Computed values

* amorphous indium-gallium oxide (1:5 In:Ga), Ga atom (neighbours O at 1.90, 1.90, 1.95 and 2.05 Å; H at 1.66 Å; nearest metal Ga at 2.86 Å; 1.66 Å from the defect) at an O vacancy holding two H (charge 0; as two H on metals; the missing O was bonded to 3 Ga; nearest metals Ga at 2.0 Å, Ga at 2.1 Å, Ga at 2.5 Å, Ga at 3.4 Å and In at 3.5 Å): r2SCAN ΔSCF (remark: not checked against measurements; a learned potential made the glass) core-level Ga 2p binding-energy shift (relative to its element's mean in the defect-free film) -0.23 eV
* beta-Si3N4 [P63/m, no. 176], S substituting for N, 2c (on the threefold axis) N site, charge -1, no free-carrier scattering, 1e20 defects/cm³, averaged over directions: r2SCAN + T-matrix and Boltzmann transport (remark: this method missed its lab check on dopants that give free carriers; this method makes the pure crystal's conductivity far too high) lattice thermal conductivity at 300 K (with only the defect's mass change) 168 W/(m K)
* clean Mo(110), band of the twist of NH2 bonded to two Mo (one mode per cell) at the reacting site after the step NH3 → NH2* + H* (NH3 dissociates at a bond to H), 1.1 nm² cell: DFT-PBEsol (remark: not checked against measurements; the product may have lower forms) infrared intensity (per cell, field normal to the surface) 0.0 km/mol
* initially bare monoclinic HfO2(-111), after adding 10.7 HF per nm², one impact of a neutral 25 eV Ar atom, incident along the normal, on a line that passes 1.26 Å from H 0.3 Å below the top and 1.79 Å from F 0.2 Å below the top, slab at 0 K, depths below the host's highest atom, negative above it: r2SCAN molecular dynamics (remark: the total energy wasn't well conserved; one trajectory, not a mean) kinetic energy of the slab (at 35.8 fs) 6.20 eV, kinetic energy of the slab (at 44.8 fs) 5.49 eV, kinetic energy of the slab (at 84.7 fs) 9.06 eV, kinetic energy of the slab (at 118.7 fs) 8.44 eV, kinetic energy of the slab (at 134.4 fs) 9.87 eV, kinetic energy of the slab (at 166.2 fs) 9.68 eV
* amorphous Ga2O3, O atom (neighbours Ga at 1.84 Å (which has 4 O), Ga at 1.90 Å (5 O), Ga at 2.01 Å (5 O)), defect-free, quenched sample 7, 1 eV broadening, energy scale calibrated to ZnO's measured peak: r2SCAN with half a core hole (remark: such values missed their lab check; a learned potential made the glass) onset of the O K-edge absorption (where the cross-section reaches 0.25 Mb) 532.30 eV, centroid of the O K-edge absorption (over 528 to 548 eV) 539.58 eV, peak energy of the O K-edge absorption (1st of 4 peaks) 533.8 eV, peak energy of the O K-edge absorption (2nd of 4 peaks) 536.8 eV, peak energy of the O K-edge absorption (3rd of 4 peaks) 540.1 eV, peak energy of the O K-edge absorption (4th of 4 peaks) 544.6 eV
* BN [F-43m, no. 216], antisite B on the N sublattice, net spin 0 μB at charge +4 and 1 μB at charge +3: DD-r2SCAN (remark: one charge is never the lowest (negative U); an unsure charge correction; such values missed their lab check) vertical emission energy if radiative (electron capture at charge +4) 3.76 eV, vertical photoionization energy (hole release from charge +4) 2.92 eV
* H-terminated 4H-SiC(000-1) (one H per top C) with 9.2 H per nm² replaced by I, 0.98 nm² cell: r2SCAN+rVV10 (remark: on the hexagonally stacked one of this polytype's two terraces; this coverage is unstable against its neighbours, or a lower structure was missed) mean Bader charge before the modification (surface C bonded to 1 I of the added atoms) -2.19 e, mean Bader charge after the modification (surface C bonded to 1 I of the added atoms) -2.26 e, mean length of the intact back bonds to Si before the modification (surface C bonded to 1 I of the added atoms) 1.873 Å, mean length of the intact back bonds to Si after the modification (surface C bonded to 1 I of the added atoms) 1.881 Å
* clean p(2×2)-reconstructed Ge(100) surface with asymmetric (buckled) dimers after uptake of 1.6 I atoms/nm², 1.28 nm² cell: r2SCAN+rVV10 mean Bader charge before the modification (surface Ge bonded to 1 I of the added atoms) 0.07 e, mean Bader charge after the modification (surface Ge bonded to 1 I of the added atoms) 0.25 e, mean length of the intact back bonds to Ge before the modification (surface Ge bonded to 1 I of the added atoms) 2.499 Å, mean length of the intact back bonds to Ge after the modification (surface Ge bonded to 1 I of the added atoms) 2.486 Å
* CH2CH* → C2H2* + H* on Rh(100): harmonic transition-state theory on optB88-vdW//rev-vdW-DF2 (remark: the same calculation in rev-vdW-DF2 missed its lab check on barriers) log10 of the forward rate constant in s⁻¹ (200 °C) 12.4, log10 of the forward rate constant in s⁻¹ (300 °C) 12.6, log10 of the forward rate constant in s⁻¹ (400 °C) 12.7, log10 of the backward rate constant in s⁻¹ (300 °C, per site at unit coverages) 6.5
* Janus monolayer SnGeS2 of SnS type with Ge–S in the top sublayer and Sn–S in the bottom sublayer, in a form with no polar shift, on its own relaxed lattice: DFT-r2SCAN (remark: not checked against measurements) energy relative to the polar form 213.01 meV per 4-atom cell
* Ta at the Σ9 (114)[1-10] symmetric tilt grain boundary in fcc Ir, 0.8 solute atoms per nm²: RPBE (remark: the same calculation in r2SCAN missed its lab check; a lower structure may exist) segregation energy from its most stable site in bulk Ir (negative if bound) (most stable site) -0.56 eV
* Se-substituted AlP (F-43m, 1.56% Se occupancy on the P site, 3.8×10²⁰ cm⁻³), periodic array of neutral dopants, at the undoped r2SCAN lattice, no spin-orbit coupling: DFT-r2SCAN (remark: the same calculation in HSE06 missed its lab check) theoretical change in the band gap (undoped host with as many electrons in jellium) -0.005 eV, optical effective mass (undoped host with as many electrons in jellium) 0.386 m_e, unscreened plasma energy (undoped host with as many electrons in jellium) 1.16 eV